Formula; Symmetry; System; Functional; Remark; Result
LuNbS4; C2/c; -; B3LYP+SOC; -; calculated band gap 1.45 eV
AlVO4; F-43m; -; HSE06; -; calculated band gap 5.05 eV
ScZrW4; F-43m; -1.5% biaxial strain in the (111) plane; r2SCAN; -; volume 18.1 Å³/atom
Ta2WN3; R32; -; WC; doubtful: it includes the strain energy of another functional's geometry; energy of mixing from WN and TaN in the P-6m2 structure -12.83 meV/atom
RaSr2Se3; P-3m1; +2% biaxial strain in the (11-20) plane; r2SCAN+D3(BJ)-ATM; -; volume 34.2 Å³/atom
ZrRuFeSn; F-43m; +2.4% uniaxial strain along [110], other dimensions held; r2SCAN; -; lowest optical phonon at the zone centre (negative if imaginary) 177.2 cm⁻¹
ZrAgGa2; P4/mmm; at 1.5 GPa; r2SCAN; -; lowest optical phonon at the zone centre (negative if imaginary) 93.21 cm⁻¹
Cd5ZnS4Se2; P3m1; -; HSE06; -; calculated smallest direct gap 1.679 eV
Ni2C; Pnnm; -; r2SCAN+rVV10; -; density of states within about 0.2 eV of the Fermi level 0.233 states/eV per atom
MgAu2SiTe4; I-42m; -; PBE0; -; calculated band gap 1.31 eV
CoSnF6; R-3; -; r2SCAN; -; calculated band gap 1.93 eV
Na2SnMg2Te4; C2/m; -; PBEsol; -; bulk modulus 21 GPa
Zn2AlGa3O8; R-3m; -; PBEsol; -; static permittivity 10.7
AlSiCN; P3m1; +1.2% biaxial strain in the (0001) plane; r2SCAN; -; "lowest optical phonon at the zone centre (negative if imaginary) 259.3 cm⁻¹; mean electronic relative permittivity 5.391; long-wavelength refractive index (mean over directions) 2.322; birefringence (extraordinary less ordinary index) -0.018"
Ca2AsH; P-3m1; -; B3PW91; -; volume 25.9 Å³/atom
CaZnAl; F-43m; -; HSE06; -; calculated band gap 0.00 eV
Al3BP4; R3m; -; PBEsol; without LO-TO splitting; top optical phonon 704 cm-1
AlB3N4; P-43m; +3% uniaxial strain along [111], other dimensions held; r2SCAN; -; calculated band gap 4.06 eV
YSc2Cu3O6; C2/m; -; AM05; -; "highest zone-centre vibration of the computed cell 682.0 cm⁻¹; energy of mixing from ScCuO2 and YCuO2 in the R-3m structure 11.84 meV/atom"
ScIn3Se6; R3; -; r2SCAN; without LO-TO splitting; top optical phonon 227 cm-1
Mg3CuAl3Si2; P-62m; -; r2SCAN; -; volume 16.8 Å³/atom
BaSrZnAl; R3m; -; PBEsol; without LO-TO splitting; top optical phonon 251 cm-1
Ir2CuAl; P4mm; -; MS-B86bl; -; volume 13.2 Å³/atom
Hf6Al3CN2; C2/m; -; rev-vdW-DF2; -; density of states within about 0.4 eV of the Fermi level 0.319 states/eV per atom